DFT results

Within DFT (PBEsol), a sheet of VSnSe4 (-1% uniaxial strain in its plane, at right angles to a shortest lattice vector) is found to have a lattice constant a of 3.475 Å, a lattice constant b of 6.506 Å, a mean distance to the nearest neighbour of 2.515 Å, a height between the outermost atoms of 3.138 Å, a shortest distance from V to its first shell of neighbours of 2.459 Å and a longest distance from V to its first shell of neighbours of 2.504 Å.
Within DFT (PBE), orthorhombic Ta₆Cr₃Mn₃C₂ (Imm2, no. 44) is found to have a lattice constant a of 8.098 Å, a lattice constant b of 8.110 Å and a lattice constant c of 11.46 Å.
InP3O9 (Cc) was studied in r2SCAN meta-GGA, where its lattice constant a equals 13.61 Å, its lattice constant b equals 6.611 Å, its lattice constant c equals 9.692 Å, its density equals 3.376 g/cm³, its mean distance to the nearest neighbour equals 1.555 Å and its β of the conventional cell equals 127.5 °. In the lab, InP3O9 (Cc) shows a density of 3.44 g/cm³ (monoclinic, calculated from lattice parameters).
A two-dimensional crystal of HfSTe was studied in DFT (PBEsol), where its lattice constant a equals 3.731 Å, its mean distance to the nearest neighbour equals 2.635 Å, its height between the outermost atoms equals 3.201 Å, its shortest distance from S to its first shell of neighbours equals 2.515 Å and its longest distance from S to its first shell of neighbours equals 2.515 Å.